DFT results

Formula; Symmetry; Theory; Result
ThScLuCsTe2; P4mm, tetragonal; r²SCAN; "shear modulus of elasticity 27 GPa; modulus of elasticity in tension 65 GPa"
TaZrS4; P2/m, monoclinic; rev-vdW-DF2; atomic volume 21 Å3/atom